Computed values

LAK on r²SCAN geometries run on non-crystalline In–Ga–Zn oxide with [In]:[Ga]:[Zn] = 2:2:1, Ga atom (bonded to 4 O; 2.49 Å from the defect) at interstitial H (charge -1; as H on metal; nearest metals In at 1.7 Å, Ga at 2.5 Å, Ga at 2.6 Å, Zn at 3.2 Å and Ga at 3.3 Å) (remark: such values missed their lab check; a learned potential made the glass; usually not the lowest form at this charge; includes a lasting rearrangement of the glass) finished: ⁷¹Ga quadrupole coupling C_Q (eQV_zz/h) = 16.6 MHz
HSE06 run on O vacancy in the vicinity of the a-InGaZnO4/a-SiO2 interface, 4.3 Å into the amorphous InGaZnO4 from interface 2, at a site bonded to 4 Zn (remark: one site in one model) finished: total spin moment in charge state 0 = 0.00 μB, closest Zn–Zn distance across the vacancy at charge 0 = 2.46 angstrom
HSE06 run on an N dangling bond (backed by two Si) near the interface of nitrided SiO2 on Si(001), 1.9 Å into the amorphous SiO2 from interface 2, total charge -1, reaction: N-H → bare N + H in a nearby bond (remark: one path at one site in one model; the products have a lower arrangement; not checked against measurements) finished: backward barrier = 0.17 eV
HSE06 run on elemental silicon-I, substitutional C dopant adjacent to the N interstitial, charge 0, spin 1/2, about C1 symmetry, nucleus: Si with 4 Si at 2.36 to 2.45 Å, 3.37 Å from the atom with the most spin finished: ∫(ρ↑ − ρ↓) dV over the atom's Voronoi cell = 0.043 electrons, PAW-sphere s spin population of the atom = 0.008 electrons, p contribution to the site's PAW-sphere spin magnetisation = -0.001 electrons, d-projected spin magnetization within the atom's PAW sphere = 0.005 electrons
LAK + Boltzmann transport with a constant mean free path run on Pt3Si [Pnma, #62], r2SCAN structure, axes c < a < b (remark: the same calculation in r2SCAN missed its lab check) finished: apparent carrier conc. n_Hall at 295 K (from magnitude of avg. R_H) = 1.55 ×10²² cm⁻³, carrier Hall mobility normalised to a mean free path of 1 nm at 295 K = 1.42 cm²/(V s)
ωB97X-D3(BJ) run on gaseous TiF4(thf)⁺, doublet, in loosely held pieces, cation of: tetrafluoro(tetrahydrofuran)titanium finished: shortest Ti–F distance = 1.727 angstrom, r(Ti-O) = 4.131 angstrom
r2SCAN run on Te-substituted GaAs (F-43m, As-site dopant fraction 6.25%, dopant concentration 1.4×10²¹ cm⁻³), periodic array of neutral dopants, at the undoped r2SCAN lattice, no spin-orbit coupling (remark: not checked against measurements) finished: doping-induced valence band edge shift (aligned at the host cores) = -0.098 eV, Bloch character retained by the valence band edge = 99 %, tellurium character of the valence band edge = 5.9 %, doping-induced conduction band edge shift (aligned at the host cores) = -0.033 eV, spectral weight retained by the conduction band edge = 96 %, projection of the CBM state onto Te = 1.7 %
CCSD(T)//ωB97X-D3(BJ) run on Br-loss channel forming HfClBr2⁻ in DEA to gaseous HfClBr3 (remark: not checked against measurements) finished: thermochemical threshold at 0 K = 3.02 eV
r2SCAN run on O vacancy near the interfaces of HfO2 over SiO2 on Si(001), 2.2 Å into the amorphous SiO2 from interface 1, the upper (001) face of Si against SiO2, at a site bonded to 2 Si, Fermi level at the VBM of Si, against O2 molecules (remark: one site in one model; not checked against measurements) finished: formation energy of the defect with charge q = 0 = 5.61 eV
scalar-relativistic r²SCAN run on an isolated pair of neutral P and Ni atoms, lowest electronic state found, spin-unrestricted finished: ⟨S²⟩ at 0.5 Å = 0.76, ⟨S²⟩ at 0.6 Å = 0.76, ⟨S²⟩ at 0.7 Å = 0.77, ⟨S²⟩ at 0.8 Å = 3.76, ⟨S²⟩ at 0.9 Å = 3.76, ⟨S²⟩ at 1 Å = 3.76
PBEsol on r²SCAN geometries run on indium monoarsenide [P63mc, #186], (0001) extrinsic stacking fault (remark: not checked against measurements) finished: fault energy per unit area = -47.9 mJ/m²
ωB97M-V//ωB97X-D3(BJ) run on gas-phase dissociation GeHMe3 → GeHMe2 + CH3 (remark: not checked against measurements) finished: BDE(0 K) = 3.39 eV